Simulation summary

| formula | space group | experiment | functional | result |
|---|---|---|---|---|
| TaICl3 | Immm | - | r2SCAN+rVV10 | ρ 4.92 g/cm^3; E_coh per atom 4.10 eV/atom |
| SrCoIO6 | P312 | - | DFT (r2SCAN) | mean atomic volume 13.2 Å3/atom |
| LiBeP | F-43m | LiBeP (anti-PbFCl type, P4/nmm): density 1.98 g/cm³ | hybrid DFT (HSE06) | computed smallest direct gap 3.56 eV; ρ 2.04 g/cm^3; decomposition energy ΔEd (compound minus competing phases) 86 meV per atom |
| Cs2TeO3 | P31m | - | r2SCANh | computed energy band gap 4.42 eV |